amorphous SiO2 with 4.1 Si-CH3 per nm², C atom (bonded to 3 H and Al; one of 2 alike) of intact adsorbed AlMe2Cl, coverage 0.69 per nm² by r²SCAN+rVV10 (remark: one small patch, and a learned potential made the glass) => C-H bond length (min) 1.09 Å, C-H bond length (max) 1.10 Å, r(C-Al) 1.95 Å, Δz above the uppermost heavy atom of the adsorbate-free surface 0.7 Å
InGaZnO4 (amorphous, 6.9 surface OH per nm²), C atom (in C4H10Al; bonded to 3 H and C; C-C 1.54 Å) of reacted AlEt3 (split into C4H10Al (on O) and C2H5 (on Ga)), adsorption density 0.86 nm⁻² by r²SCAN+rVV10 (remark: one small patch, and a learned potential made the glass; the surface is metastable, as it has a lower form; other products may be lower) => C-H bond length (min) 1.09 Å, C-H bond length (max) 1.10 Å, Δz above the uppermost heavy atom of the adsorbate-free surface 0.4 Å
clean TiN(100), C atom (in C2H6N; bonded to 3 H and N; one of 2 alike) of the adsorbed product of the step SiMe3(NMe2) → SiMe3* + NMe2*, adsorption density 0.86 nm⁻² by r²SCAN+rVV10 (remark: the product may have lower forms) => C-H bond length (min) 1.10 Å, C-H bond length (max) 1.11 Å, r(C-N) 1.44 Å, Δz above the uppermost heavy atom of the adsorbate-free surface 2.9 Å
HfO2 (amorphous, 6.7 surface OH per nm²), C atom (in C3H7Cl2Si; bonded to 2 H, C and Si) of reacted Si(nPr)Cl3 (split into C3H7Cl2Si (on O) and Cl (on Hf)), adsorption density 0.84 nm⁻² by r²SCAN+rVV10 (remark: one small patch, and a learned potential made the glass; other products may be lower) => C-H bond length (min) 1.09 Å, C-H bond length (max) 1.10 Å, C–C bond length 1.53 Å, r(C-Si) 1.84 Å, Δz above the uppermost heavy atom of the adsorbate-free surface 3.0 Å
(2×2)-O_hcp/Ru(0001) at θ_O = 0.25, C atom (bonded to 2 H, and to 3 Ru of the surface) of intact adsorbed CH2, adsorption density 0.99 nm⁻² by r²SCAN+rVV10 => C-H bond length (min) 1.09 Å, C-H bond length (max) 1.20 Å, shortest C(adsorbate)–Ru(surface) bond length 2.03 Å, maximum C–Ru bond distance to the substrate 2.19 Å, Δz above the uppermost heavy atom of the adsorbate-free surface 0.3 Å
Mo(110) surface with a 1/2 ML (2×1) oxygen overlayer in threefold sites, C atom (bonded to 2 H, C and Ru) of intact adsorbed RuCpEt(CO)2, adsorption density 0.89 nm⁻² by r²SCAN+rVV10 => C-H bond length (min) 1.08 Å, C-H bond length (max) 1.09 Å, C–C bond length 1.51 Å, r(C-Ru) 2.18 Å, Δz above the uppermost heavy atom of the adsorbate-free surface 2.7 Å
bare C54-TiSi2(001), C atom (in C2H5; bonded to 2 H and C, and to Si of the surface) of reacted GaEt3 (split into C4H10Ga (on Si and Ti) and C2H5 (on Si and Ti)), coverage 0.64 per nm² by r²SCAN+rVV10 (remark: the thin slab distorts; the surface is metastable, as it has a lower form; other products may be lower) => C-H bond length (min) 1.09 Å, C-H bond length (max) 1.10 Å, C–C bond length 1.53 Å, distance from adsorbate C to the bonded surface Si atom 1.95 Å, Δz above the uppermost heavy atom of the adsorbate-free surface 2.2 Å
clean RuAl(110), C atom (bonded to 3 H and N; one of 2 alike) of intact adsorbed HNMe2, adsorption density 1.00 nm⁻² by r²SCAN+rVV10 => C-H bond length (min) 1.09 Å, C-H bond length (max) 1.10 Å, r(C-N) 1.48 Å, Δz above the uppermost heavy atom of the adsorbate-free surface 3.1 Å
bare Al(111), C atom (bonded to 3 H and N; one of 8 alike) of intact adsorbed Hf(NMe2)4, coverage 0.91 per nm² by r²SCAN+rVV10 => C-H bond length (min) 1.09 Å, C-H bond length (max) 1.10 Å, r(C-N) 1.48 Å, Δz above the uppermost heavy atom of the adsorbate-free surface 3.1 Å
clean β-Si3N4(0001) surface, C atom (bonded to 3 H and C; C-C 1.48 Å) of intact adsorbed acetylacetone (enol), adsorption density 0.67 nm⁻² by r²SCAN+rVV10 (remark: the surface is metastable, as it has a lower form; at best metastable, as a reacted form is lower) => C-H bond length (min) 1.09 Å, C-H bond length (max) 1.10 Å, Δz above the uppermost heavy atom of the adsorbate-free surface 2.8 Å
gaseous methanol (MeOH), C atom (bonded to 3 H and O), isolated molecule by r²SCAN+rVV10 => C-H bond length (min) 1.09 Å, C-H bond length (max) 1.10 Å, r(C-O) 1.42 Å
Si(100)-(2×1) with the dangling bond of every dimer atom saturated by one F, C atom (in C2H6Al; bonded to 3 H and Al; one of 2 alike) of reacted AlMe3 (split into C2H6AlF (with F from the slab, on F) and CH3 (on Si)), adsorption density 0.85 nm⁻² by r²SCAN+rVV10 (remark: other products may be lower) => C-H bond length (min) 1.09 Å, C-H bond length (max) 1.10 Å, r(C-Al) 1.94 Å, Δz above the uppermost heavy atom of the adsorbate-free surface 0.9 Å
bare Ir(111) slab, C atom (bonded to 3 H and Si; one of 3 alike) of intact adsorbed SiMe3Cl, adsorption density 0.98 nm⁻² by r²SCAN+rVV10 (remark: at best metastable, as a reacted form is lower) => C-H bond length (min) 1.09 Å, C-H bond length (max) 1.10 Å, r(C-Si) 1.85 Å, Δz above the uppermost heavy atom of the adsorbate-free surface 3.6 Å
hydroxylated (0001) surface of α-Al2O3 with a bridging OH density of 15.3 nm⁻², C atom (bonded to 3 H and Zn; one of 2 alike) of intact adsorbed ZnMe2, adsorption density 0.73 nm⁻² by r²SCAN+rVV10 => C-H bond length (min) 1.09 Å, C-H bond length (max) 1.10 Å, r(C-Zn) 1.96 Å, Δz above the uppermost heavy atom of the adsorbate-free surface 2.9 Å
surface-hydroxylated m-ZrO2(-111) (4.5 OH_br/nm²), C atom (in C6H18HfN3; bonded to 3 H and N; one of 6 alike) of the adsorbed product of the step O-H* + Hf(NMe2)4 → O-Hf(NMe2)3* + HNMe2, adsorption density 0.75 nm⁻² by r²SCAN+rVV10 (remark: the product may have lower forms) => C-H bond length (min) 1.09 Å, C-H bond length (max) 1.10 Å, r(C-N) 1.46 Å, Δz above the uppermost heavy atom of the adsorbate-free surface 1.7 Å